Simulation summary

We ran HSE06 on r2SCAN geometries on a Zn atom (neighbours O at 1.94, 2.01, 2.08 and 2.10 Å; nearest metal Zn at 2.89 Å; 5.36 Å from the defect) at an O vacancy holding one H (charge 0; as H on metal; the missing O was bonded to 3 In; nearest metals In at 2.1 Å, In at 2.2 Å, In at 2.8 Å, In at 3.5 Å and Zn at 3.6 Å) in non-crystalline In-Zn oxide of metal composition In:Zn = 1:5 (remark: a learned potential made the glass; it may ionize in a larger cell; this form is never the stable one in HSE06) and found that its net s spin on the atom (in its PAW sphere) is 0.003 electrons, its net p spin on the atom (in its PAW sphere) is 0.002 electrons and its net d spin on the atom (in its PAW sphere) is 0.001 electrons. When an O atom (neighbours Ga at 1.83 Å (which has 4 O), Ga at 1.83 Å (2 O), Zn at 2.00 Å (4 O); 2.89 Å from the defect) at an O vacancy holding one H (charge 0; as H on metal; the missing O was bonded to 1 Ga and 2 Zn; nearest metals Zn at 1.6 Å, Zn at 1.8 Å, Ga at 2.2 Å, Zn at 3.3 Å and Ga at 3.3 Å) in low-density amorphous InGaZnO4 (5.53 g/cm³) is calculated with r2SCAN (remark: a learned potential made the glass; this form is never the stable one in HSE06), the net s spin on the atom (in its PAW sphere) is 0.005 electrons and the net p spin on the atom (in its PAW sphere) is 0.071 electrons. We ran LAK on r2SCAN geometries on a Zn atom (neighbours O at 1.94, 1.96, 2.05 and 2.14 Å; nearest metal Ga at 2.89 Å; 5.11 Å from the defect) at an O vacancy with one H 2.9 Å away (charge 0; as H on metal; the missing O was bonded to 1 Ga and 3 Zn; the metals nearest to the vacant site are Zn at 1.7 Å, Zn at 1.9 Å, Ga at 3.4 Å, Zn at 3.4 Å and Ga at 3.6 Å) in non-crystalline Ga-Zn oxide of metal composition Ga:Zn = 1:2 (remark: a learned potential made the glass; this form is never the stable one in HSE06) and found that its net s spin on the atom (in its PAW sphere) is 0.002 electrons, its net p spin on the atom (in its PAW sphere) is 0.001 electrons and its net d spin on the atom (in its PAW sphere) is 0.000 electrons. We ran HSE06 on r2SCAN geometries on an In atom (neighbours O at 2.05, 2.09, 2.13, 2.16 and 2.18 Å; nearest metal Zn at 2.94 Å; 4.96 Å from the defect) at an O vacancy with one H 3.4 Å away (charge 0; as H on metal; the missing O was bonded to 2 Ga and 1 Zn; the metals nearest to the vacant site are Ga at 1.3 Å, Ga at 2.0 Å, Zn at 2.6 Å, Zn at 3.1 Å and Zn at 3.4 Å) in amorphous multicomponent oxide with In, Ga and Zn cations in a mole ratio of 1:1:2 (remark: a learned potential made the glass; this form is never the stable one in HSE06) and found that its net s spin on the atom (in its PAW sphere) is 0.003 electrons, its net p spin on the atom (in its PAW sphere) is 0.002 electrons and its net d spin on the atom (in its PAW sphere) is 0.001 electrons.